Simulation summary

yttrium manganese gallium carbide YMn2Ga2C (P4/mmm) by r²SCAN → mean Bader atomic volume of yttrium 15.5 Å3, mean Bader atomic volume of manganese 11.5 Å3, mean Bader atomic volume of gallium 19.6 Å3, mean Bader atomic volume of carbon 12.6 Å3
IrPdZnIn intermetallic (Pmmm) by r²SCAN → principal EFG component Vzz at the Pd site 8.60 ×10²¹ V/m², Pd quadrupolar asymmetry parameter ηQ 0.35, magnitude of the Pd quadrupole coupling constant 137 MHz, position of the highest-frequency peak in the palladium NQR spectrum 40.2 MHz, principal EFG component Vzz at the Zn site 3.98 ×10²¹ V/m², Zn quadrupolar asymmetry parameter ηQ 0.29